First-principles data

Within GGA-PBEsol, the band of the Si-O stretch of OH bonded to Si (mixed with the bend of OH bonded to Si; motion of the slab's own bonds; 6 modes per cell) at the reacting site before the step O-H* + SiMe2(NMe2)2 → O-SiMe(NMe2)2* + CH4 on α-cristobalite SiO2(101) surface with 4.9 single silanol groups per nm² (1.6 nm² surface cell) (remark: such values missed their lab check in r2SCAN+rVV10) is found to have a harmonic vibrational frequency (intensity-weighted average) of 906 1/cm.
Within rev-vdW-DF2, the band of the antisymmetric stretch of H bonded to Hf and Si (mixed with the symmetric stretch of H bonded to Hf and Si; the higher in wavenumber of 2 such; one mode per cell) at the reacting site after the step O-H* + SiH3(NSi2H6) → O-SiH3* + disilazane on (-111) facet of monoclinic HfO2 hydroxylated to 2.3 terminal and 2.3 bridging OH sites per nm² (1.3 nm² surface cell) (remark: such values missed their lab check in r2SCAN+rVV10; the product may have lower forms) is found to have a harmonic frequency of 1633 1/cm.
Within r2SCAN+rVV10, the band of the wag of BH2 bonded to two Ge (one mode per cell) at the reacting site after the step B2H6(g) → BH3* + BH3(g) (at the two atoms of one dimer (bare Ge and bare Ge)) on otherwise hydrogen-saturated 2×1 germanium (001) surface (2.6 nm² surface cell) (remark: the product may have lower forms) is found to have a harmonic frequency of 731 1/cm and a harmonic band position after H → D exchange of 556 1/cm.
Within GGA-PBEsol, the band of the antisymmetric Al-C stretch of CH3 bonded to Al (one mode per cell) at the reacting site after the step O-SiMe3* + AlMe3 → O-AlMe2* + SiMe4 (earlier: SiMe3(NMe2) binds at O-H and loses NMe2 as HNMe2) on hydroxylated (0001) surface of α-Al2O3 at a bridging OH coverage of 15.3 nm⁻² (1.4 nm² surface cell) (remark: such values missed their lab check in r2SCAN+rVV10; the product may have lower forms; less sure, as it couples to atoms that were held) is found to have a harmonic frequency of 576 1/cm.
Within rev-vdW-DF2, the band of the antisymmetric N-H stretch of NH2 bonded to Hf (the lower in wavenumber of 2 such; one mode per cell) at the reacting site before the step N-HfCl(NH2)2* + NH3 → N-Hf(NH2)3* + HCl (earlier: HfCl4 binds at N-H and loses Cl as HCl, then NH3 replaces the grafted group's Cl with NH2, releasing HCl (twice)) on NH2/NH-terminated β-Si3N4(0001) (6.0 NH2 nm⁻², 6.0 NH nm⁻²) (1.5 nm² surface cell) (remark: such values missed their lab check in r2SCAN+rVV10) is found to have a harmonic frequency of 3398 1/cm.
The band of the twist of SiH2 bonded to N and O (one mode per cell) at the reacting site before the step O-H* + O-SiH2(NEt2)* → (O)2SiH2* + HNEt2 (earlier: SiH2(NEt2)2 binds at O-H and loses NEt2 as HNEt2) on amorphous InGaZnO4 with 6.9 OH per nm² (1.2 nm² cell) was studied in GGA-PBEsol (remark: such values missed their lab check in r2SCAN+rVV10; one small patch, and a learned potential made the glass), where its harmonic frequency equals 797 1/cm.
Within r2SCAN+rVV10, the band of the wag of GeH2 bonded to two Ge (one mode per cell) at the reacting site after the step Ge2H6(g) → Ge2H5* + H* (at the two atoms of one dimer (bare Si and bare Ge)) on (2×1) reconstruction of clean Si(001) (2.4 nm² surface cell) (remark: the product may have lower forms) is found to have a harmonic frequency of 576 1/cm and a harmonic band position after H → D exchange of 416 1/cm.